Simulation summary

We ran RPBE//rev-vdW-DF2 on (CH3)3CNH2 adsorbed on Mo(110) precovered with 2.3 acac per nm² (1.75 nm² cell, acac: acetylacetonate) (remark: the same calculation in rev-vdW-DF2 missed its lab check on clean surfaces; the layer has a lower arrangement that the search missed; the clean surface's cell may differ in width) and found that its change in adsorption energy from the clean surface (positive if weaker) is 1.05 eV.